First-principles data

[r²SCAN] LaMn2Si2 (I4/mmm), (101) facet, 3.7 Å thick: average DOS within approximately ±0.2 eV of the Fermi level = 0.799 states/eV per atom, spin polarisation near the Fermi level = -40.44 %, largest local spin magnetic moment μ_spin = 3.577 μB
[GGA-PBE] chromium phosphide, (100) slab, approximately 8 Å thick: average DOS within approximately ±0.2 eV of the Fermi level = 0.975 states/eV per atom
[GGA-PBEsol] Fe2CoNi (P4/mmm), (110) facet, 4.1 Å thick: average DOS within approximately ±0.2 eV of the Fermi level = 0.750 states/eV per atom, spin polarisation near the Fermi level = -58.27 %, largest local spin magnetic moment μ_spin = 2.873 μB
[WC] lutetium (P63/mmc): average DOS within approximately ±0.2 eV of the Fermi level = 1.710 states/eV per atom, mean carrier speed at the Fermi energy = 3.054 10⁵ m/s
[GGA-PBE] Mg3Sc (Pm-3m), (111) facet, 10.3 Å thick: average DOS within approximately ±0.2 eV of the Fermi level = 0.955 states/eV per atom
[GGA-PBE] titanium monosilicide, (010) slab, ~7 Å thick, outermost Si replaced by Cu: average DOS within approximately ±0.2 eV of the Fermi level = 1.106 states/eV per atom, spin polarisation near the Fermi level = -2.77 %, largest local spin magnetic moment μ_spin = 0.129 μB
[WC] Ni3Ga (Pm-3m), (111) facet, 8.1 Å thick: average DOS within approximately ±0.2 eV of the Fermi level = 0.991 states/eV per atom, spin polarisation near the Fermi level = -38.75 %, largest local spin magnetic moment μ_spin = 0.304 μB
[optB88-vdW] TiS2 (P-3m1), sheet, 5 layers: average DOS within approximately ±0.2 eV of the Fermi level = 0.113 states/eV per atom
[GGA-PBE] hexagonal close-packed aluminum: average DOS within approximately ±0.2 eV of the Fermi level = 0.430 states/eV per atom
[GGA-PBEsol] rock-salt HfN (Fm-3m), (001) surface, 6.8 Å film: average DOS within approximately ±0.2 eV of the Fermi level = 0.312 states/eV per atom
[GGA-PBE] molybdenum ditelluride (Pa-3), (001) facet, 10.1 Å thick (remark: doubtful: the cells may differ in a second way, such as a distortion that only some of them made, so their differences needn't come from the stated change): average DOS within approximately ±0.2 eV of the Fermi level = 0.560 states/eV per atom, spin polarisation near the Fermi level = -15.69 %, largest local spin magnetic moment μ_spin = 1.042 μB
[revPBE] B2 cobalt aluminide (Pm-3m), (110) facet, 8.0 Å thick: average DOS within approximately ±0.2 eV of the Fermi level = 0.692 states/eV per atom
[GGA-PBEsol] Fe3Co2Ni (Cmmm), (100) facet, 5.7 Å thick: average DOS within approximately ±0.2 eV of the Fermi level = 1.004 states/eV per atom, spin polarisation near the Fermi level = -64.14 %, largest local spin magnetic moment μ_spin = 2.887 μB
[GGA-PBEsol] niobium carbide (P63/mmc): average DOS within approximately ±0.2 eV of the Fermi level = 0.464 states/eV per atom, mean carrier speed at the Fermi energy = 5.815 10⁵ m/s
[GGA-PBEsol] TiIrSi2 (Pmn21), (100) surface, 7.9 Å film: average DOS within approximately ±0.2 eV of the Fermi level = 0.585 states/eV per atom
[WC] Hf2TiC3 (Immm), (010) facet, 4.5 Å thick (remark: doubtful: the k-mesh, or the interpolation on it, may be too coarse): average DOS within approximately ±0.2 eV of the Fermi level = 0.130 states/eV per atom
[LDA] CoNiSi2 (Pmc21), (010) facet, 17.5 Å thick: average DOS within approximately ±0.2 eV of the Fermi level = 0.432 states/eV per atom
[GGA-PBE] Y2Al2GeSi (Amm2): average DOS within approximately ±0.2 eV of the Fermi level = 0.272 states/eV per atom
[LDA] NbSnS4 (P2/m), sheet, 2 layers: average DOS within approximately ±0.2 eV of the Fermi level = 0.428 states/eV per atom
[GGA-PBE] HfTa2C3 (Immm), (001) surface, 19.2 Å film: average DOS within approximately ±0.2 eV of the Fermi level = 0.282 states/eV per atom
[LDA] ZrTiSi4 (Amm2), (010) facet, 5.4 Å thick: average DOS within approximately ±0.2 eV of the Fermi level = 0.805 states/eV per atom
[GGA-PBE] NbCo6Ge6 (P6/mmm), (10-11) facet, 11.2 Å thick: average DOS within approximately ±0.2 eV of the Fermi level = 0.719 states/eV per atom
[rev-vdW-DF2] SnSTe (P3m1): average DOS within approximately ±0.2 eV of the Fermi level = 0.378 states/eV per atom
[GGA-PBE] MoNi (P4/mmm), (101) facet, 10.7 Å thick: average DOS within approximately ±0.2 eV of the Fermi level = 1.002 states/eV per atom
[LDA] V3B2 (P4/mbm), (100) facet, 5.7 Å thick: average DOS within approximately ±0.2 eV of the Fermi level = 0.938 states/eV per atom
[GGA-PBE] AuCuSn2, (010) slab, ~11 Å slab cut parallel to {0001} of the hexagonal parent structure, with Pb occupying the outermost Sn sites: average DOS within approximately ±0.2 eV of the Fermi level = 0.543 states/eV per atom
[rev-vdW-DF2] NbWTe4 (Cm), isolated sheet, 1L nanosheet: average DOS within approximately ±0.2 eV of the Fermi level = 0.652 states/eV per atom
[PW91] HfZrSi2 (Pmn21), (100) facet, 3.8 Å thick: average DOS within approximately ±0.2 eV of the Fermi level = 0.587 states/eV per atom
[GGA-PBEsol] Hf3ZrTi2N6 (C2/m), (100) facet, 14.1 Å thick: average DOS within approximately ±0.2 eV of the Fermi level = 0.400 states/eV per atom
[GGA-PBEsol] HfZr (P-6m2), (11-20) facet, 9.5 Å thick (remark: doubtful): average DOS within approximately ±0.2 eV of the Fermi level = 0.902 states/eV per atom
[GGA-PBE] RuIrGe2 (Pmn21), (010) surface, 17.6 Å film: average DOS within approximately ±0.2 eV of the Fermi level = 0.477 states/eV per atom
[GGA-PBEsol] cobalt (Fm-3m), (110) facet, 11.0 Å thick: average DOS within approximately ±0.2 eV of the Fermi level = 1.185 states/eV per atom, spin polarisation near the Fermi level = -71.53 %, largest local spin magnetic moment μ_spin = 1.821 μB